crystal & system & method & remark & result \\
\hline
O vacancy with added N near the interface of orthorhombic Hf0.5Zr0.5O2(100) on amorphous SiO2 & 0.3 Å into the orthorhombic Hf0.5Zr0.5O2 from interface 1 & HISS & one site in one model; includes a wider rearrangement of the stack; the same calculation in HSE06 missed its lab check & Fermi energy, from the orthorhombic Hf$_{0.5}$Zr$_{0.5}$O$_2$ VBM, at which charge states +3 and 0 are equally stable 2.75 eV; Fermi energy, from the orthorhombic Hf$_{0.5}$Zr$_{0.5}$O$_2$ VBM, at which charge states +3 and -1 are equally stable 2.77 eV \\
H interstitial (H_i) near the interface, o-Hf$_{0.5}$Zr$_{0.5}$O$_2$(100) on a-Al$_2$O$_3$ & 2.5 Å into the amorphous Al2O3 from interface 2, bonded to 1 O at charge +1, bonded to 2 Al at charge -1 & r2SCAN & one site in one model; the same calculation in HSE06 missed its lab check & Fermi energy, from the orthorhombic Hf$_{0.5}$Zr$_{0.5}$O$_2$ VBM, at which charge states +1 and -1 are equally stable 3.08 eV \\